RPBE on r2SCAN geometries run on Ge atom inserted into amorphous W39Si23N38, relaxation started from the biggest holes in the network, averaged over sites (remark: the same calculation in r2SCAN missed its lab check; a learned potential made the glass; the glass settled further at some sites; single hops understate the barrier to diffusion) finished: barrier of the easiest single hop = 1.32 eV, solution energy at the easiest hop's saddle (against bulk Ge) = 2.28 eV
r2SCAN run on Au atom inserted into amorphous Mo2C, relaxation started from the biggest holes in the network, averaged over sites (remark: this method missed its lab check; a learned potential made the glass; a lower path may be missing; other atoms move most in some hops; some hops don't start from their lowest state; single hops understate the barrier to diffusion) finished: barrier of the easiest single hop = 1.29 eV, solution energy at the easiest hop's saddle (against bulk Au) = 3.64 eV